{"formula": "O vacancy near the amorphous Al2O3/amorphous InGa3Zn2O8 interface", "case": "at a depth of 4.9 Å in amorphous InGa3Zn2O8 from interface 1", "xc": "TASK", "remark": "one site in one model; shallow levels aren't counted; a lower structure may be missing", "stable charge with the Fermi level at the VBM of amorphous InGa3Zn2O8 [e]": 2, "stable charge with the Fermi level at the CBM of amorphous InGa3Zn2O8 [e]": 0.00}